Simulation summary

r²SCAN+rVV10 gives the tin oxide Sn2O3 (#31) a static dielectric constant of 11.4. HSE06 predicts that the cesium lanthanum actinium oxide Cs2LaAcO4 (#164) has a static dielectric constant of 21.3. r²SCAN+D4 gives ZnSb2O3Cl2 (#155) a static dielectric constant of 15.2. r²SCAN+rVV10 gives Cu2SiSe3 (#9) a static dielectric constant of 12.1. r2SCAN gives Cu2Al2Se3S (C2) a static dielectric constant of 8.7. r²SCAN+rVV10 predicts that the thallium scandium selenide TlScSe2 (#166) has a static dielectric constant of 25.7. r²SCAN+rVV10 predicts that TlSrPS4 (#11) has a static dielectric constant of 15.3. r²SCAN+rVV10 predicts that the lithium bismuth selenide LiBiSe2 (#227) has a static dielectric constant of 80.2. r2SCAN gives the lithium magnesium chloride Li2MgCl4 (#33) a static dielectric constant of 4.2. r2SCAN gives niningerite (MgS) a static dielectric constant of 14.5. Experiment gives it a static permittivity of 11 (rock salt). r2SCAN gives K2TaSbO6 (R-3m) a static dielectric constant of 26.5. r2SCAN predicts that CeGeO4 (#141) has a static dielectric constant of 22.9. r2SCAN gives In(SH)S (#160) a static dielectric constant of 9.8. r²SCAN+rVV10 predicts that the lithium gold selenide LiAuSe (#67) has a static dielectric constant of 9.8. r2SCAN predicts that Ga5GeP3S (#20) has a static dielectric constant of 12.8. r²SCAN+D4 gives I2O5 (#60) a static dielectric constant of 16.9. r2SCAN gives the rubidium titanium fluoride Rb2TiF6 (#186) a static dielectric constant of 6.6. r2SCAN gives the cesium nickel selenide Cs2Ni3Se4 (#69) a static dielectric constant of 9.2. r2SCAN predicts that Ga2GeS (#122) has a static dielectric constant of 15.3. r²SCAN+rVV10 gives Rb2TeS4 (C2/m) a static dielectric constant of 14.0. r2SCAN gives Ra2YSbO6 (#225) a static dielectric constant of 18.4. r²SCAN+rVV10 predicts that the cesium sodium gallium phosphide Cs2NaGaP2 (#72) has a static dielectric constant of 11.0. PBE predicts that GaAlV2O8 (Cm) has a static dielectric constant of 25.2. r²SCAN+rVV10 predicts that the potassium copper selenide KCu3Se2 (#164) has a static dielectric constant of 7.7.